We ran r2SCAN+rVV10 on In3O4 (Fd-3m) and found that its modulus of rigidity (G) is 35 GPa and its elastic modulus (E) is 97 GPa.
We ran r2SCAN+rVV10 on K3TaSeS3 (R3m, no. 160) and found that its modulus of rigidity (G) is 9 GPa and its elastic modulus (E) is 24 GPa.
When the potassium bismuth iridium oxide K2BiIrO6 (Fm-3m, no. 225) is calculated with DFT (r2SCAN), the modulus of rigidity (G) is 54 GPa and the elastic modulus (E) is 137 GPa.
We ran DFT (r2SCAN) on Sc2CoBe3 intermetallic (R-3m, no. 166) and found that its modulus of rigidity (G) is 63 GPa and its elastic modulus (E) is 158 GPa.
We ran r2SCAN+D4 on the platinum telluride PtTe (P-3m1, no. 164) and found that its modulus of rigidity (G) is 19 GPa and its elastic modulus (E) is 51 GPa.
We ran DFT (r2SCAN) on Cu5CdSn2Te4Se4 (P-42m, no. 111) and found that its modulus of rigidity (G) is 20 GPa and its elastic modulus (E) is 54 GPa.
When CuZn2AlTe4 (I-4) is calculated with DFT (r2SCAN), the modulus of rigidity (G) is 26 GPa and the elastic modulus (E) is 67 GPa.
We ran r2SCAN+U+rVV10 on KFeSiO4 (P21, no. 4) and found that its modulus of rigidity (G) is 25 GPa and its elastic modulus (E) is 65 GPa.
We ran DFT (r2SCAN) on Tm15H4O15F11 (P3m1) and found that its modulus of rigidity (G) is 74 GPa and its elastic modulus (E) is 192 GPa.
We ran DFT (r2SCAN) on the titanium aluminum oxide Ti3Al2O (P4132, no. 213) and found that its modulus of rigidity (G) is 112 GPa and its elastic modulus (E) is 271 GPa.
We ran r2SCAN+rVV10 on MgBe4Te4S (P3m1, no. 156) and found that its modulus of rigidity (G) is 34 GPa and its elastic modulus (E) is 87 GPa.
We ran DFT (r2SCAN) on the terbium copper sulfide TbCuS2 (P21/c, no. 14) and found that its modulus of rigidity (G) is 46 GPa and its elastic modulus (E) is 117 GPa.